| Compound | Symmetry | Case | Functional | Result |
|---|---|---|---|---|
| W5TaTi2 | C2/m | +1.5% biaxial strain in the (001) plane | EAM (force field) | lowest optical phonon frequency at Γ (imaginary shown as negative) 96.04 cm⁻¹ |
| CdCu2GeSe3Te | Cm | +1% uniaxial strain along [010], other dimensions held | MACE-MPA-0 (machine-learned potential) | lowest optical phonon frequency at Γ (imaginary shown as negative) 46.14 cm⁻¹ |
| RhHfLiGe | F-43m | - | PET-MAD-S 1.6 (machine-learned potential) | lowest optical phonon frequency at Γ (imaginary shown as negative) 158.4 cm⁻¹ |
| AlNiGe | F-43m | - | PET-OMAD-S (machine-learned potential) | lowest optical phonon frequency at Γ (imaginary shown as negative) 211.5 cm⁻¹ |
| Cd4SSe3 | P-43m | - | DFT (r2SCAN) | lowest optical phonon frequency at Γ (imaginary shown as negative) 43.45 cm⁻¹; orientation-averaged phonon thermal conductivity at 300 K 8.405 W/m-K; directionally averaged lattice thermal conductivity at 300 K without isotope scattering 8.677 W/m-K |
| Mg5SSe4 | Immm | at 4 GPa | DFT (r2SCAN) | lowest optical phonon frequency at Γ (imaginary shown as negative) 101.8 cm⁻¹; orientation-averaged phonon thermal conductivity at 300 K 9.851 W/m-K; directionally averaged lattice thermal conductivity at 300 K without isotope scattering 10.10 W/m-K |
| Hf4O | Pm-3m | - | DFT (PBEsol) | lowest optical phonon frequency at Γ (imaginary shown as negative) 116.4 cm⁻¹ |
| Hg2Mg2SeTe3 | P3m1 | on the lattice of Cd2Hg2SeTe3 | DFT (PBEsol) | lowest optical phonon frequency at Γ (imaginary shown as negative) 21.08 cm⁻¹ |
| IrLaMgGe2 | I-4m2 | - | hybrid DFT (HSE06) | lowest optical phonon frequency at Γ (imaginary shown as negative) 90.87 cm⁻¹ |
| Ni4Ti2ZrHfGe4 | Pm | +2.25% shear strain between [010] and [001] | DFT (PBEsol) | lowest optical phonon frequency at Γ (imaginary shown as negative) 111.5 cm⁻¹ |
| Cs3SO4F | P-43m | - | SevenNet-l3i5 (machine-learned potential) | lowest optical phonon frequency at Γ (imaginary shown as negative) 22.83 cm⁻¹ |
| In2Hf2N | R-3m | at 4 GPa | PET-OMAD-S (machine-learned potential) | lowest optical phonon frequency at Γ (imaginary shown as negative) 66.61 cm⁻¹ |